| Crystal | Case | Theory | Shortest Pd–N bond length to the ligand's amine N donors [angstrom] | d_max(Pd–N_amine) [angstrom] | Pd–OH distance [angstrom] | Pd–OH₂ distance [angstrom] |
|---|---|---|---|---|---|---|
| [Pd(C₂H₈N₂)(OH)(H₂O)]⁺(aq) | square planar, singlet, ligand bound by 2 amine N; ligand, in any protonation state: ethylenediamine | B3LYP-D4/C-PCM with no outer waters | 2.032 | 2.074 | 1.997 | 2.112 |